{"formula": "O dangling bond with one Si back-bond near the SiO₂/Si₀.₅Ge₀.₅(001) interface, with the Si₀.₅Ge₀.₅ strained to Si", "case": "5.3 Å into the amorphous SiO2 from interface 1, total charge 0, reaction: O-H → bare O + H on a nearby anion", "xc": "HSE06 + transition-state theory with a kT/h prefactor", "remark": "one path at one site in one model; not checked against measurements", "log10 of the zero-point-corrected forward rate per second (at 125 °C)": -22.9, "log10 of the zero-point-corrected forward rate per second (at 400 °C)": -8.1, "log10 of the zero-point-corrected reverse rate per second (at 125 °C)": 8.5, "log10 of the zero-point-corrected reverse rate per second (at 400 °C)": 10.5}